Formula  Symmetry  Case  Functional  Result  expt.
Co5N  I4/m, #87  double counting: fixed, kelvin: 600  PBEsol+DMFT at 600 K with a fixed double counting  magnetic-ion share of the DMFT DOS at the gap edge where that share is smaller (0 if gapless or if a wide band sets the gap) 0.0 %; DMFT lasting moment m averaged over the Co sites 0.7 Bohr magnetons  -
Sr3FeRuO7  I4mm, #107  -  r2SCAN+U  density ρ 5.59 g/cm3; E_hull (compound itself excluded from the hull) 36 meV/atom; N(E_F) 0.08 per eV per atom  -
LiAlSe2  I-42d  -  DFT (r2SCAN)  optical dielectric constant calculated with r2SCAN 4.55  -
rutile PdO2  -  -  hybrid DFT (HSE06)  calculated direct band gap 0.57 eV; density ρ 7.39 g/cm3; E_hull (compound itself excluded from the hull) 173 meV/atom  density = 7.44 g/cm³ (rutile, powder, pycnometric)
PbIF  P4/nmm, #129  -  an optimally tuned hybrid with spin-orbit coupling  calculated band gap E_g 2.84 eV  -
SmRu2Si2  I4/mmm, #139  -  DFT (PBE)  shear modulus 80 GPa; E 203 GPa  -
SmAgS2  P-3m1  -  vdW-DF-cx  density ρ 6.20 g/cm3  -
Ni6Si2B  P-62m  -  DFT (r2SCAN)  shear modulus 87 GPa; E 232 GPa  -
BaTa2WSe6  P6322  -  hybrid DFT (HSE06)  calculated band gap E_g 1.37 eV  -
FeVF6  R-3, #148  -  DFT (r2SCAN)  site magnetic moment (max.) 4.05 Bohr magnetons; saturation magnetization 0.81 T  -
Na2Ni3O6  Cm, #8  -  r2SCAN+U  formation energy per atom -1.22 eV/atom  -
NaBaAs  P4/nmm, #129  -  DFT (r2SCAN)  mean atomic volume 30.3 Å^3/atom  -
TbRhSb  P6_3mc, #186  -  DFT (r2SCAN)  shear modulus 42.6 GPa; E 113 GPa  -
KCuBrCl2  I4/mcm  -  r2SCAN+rVV10  density ρ 3.51 g/cm3; E_coh per atom 3.11 eV/atom; N(E_F) 0.186 per eV per atom  -
Sr3Fe2TeO9  P-3c1, #165  -  DFT (r2SCAN)  mean atomic volume 12.3 Å^3/atom  -
Ta3Os  Fm-3m, #225  -  DFT (PBE)  mean atomic volume 16.9 Å^3/atom  -